DFT results

r²SCAN gives the (10-1) surface of neodymium copper telluride (Nd2CuTe4) (P21, monoclinic) a surface energy of 0.51 J/m².

r²SCAN gives the (-111) surface of Lu17Al6OsO36 (P1) (remark: may be polar) a surface energy of 1.69 J/m².

r²SCAN predicts that the (110) surface of strontium iridium phosphide (SrIrP) (P213, cubic) has a surface energy of 1.19 J/m².

r²SCAN predicts that the (210) surface of V2FeGe (P42/mmc) has a surface energy of 2.19 J/m².

r²SCAN gives ordered GaSb0.5P0.5(101) surface (I-42d, tetragonal) a surface energy of 0.88 J/m².

r²SCAN+rVV10 predicts that the (102) surface of CdIn2Se4 (I-42m) has a surface energy of 0.59 J/m².

r²SCAN+rVV10 gives the (20-21) surface of BaAl5 intermetallic (P6/mmm, hexagonal) a surface energy of 0.92 J/m².

r²SCAN+rVV10 gives the (102) surface of copper indium tin selenide (CuInSnSe4) (I-4, tetragonal) (remark: may be polar) a surface energy of 0.63 J/m².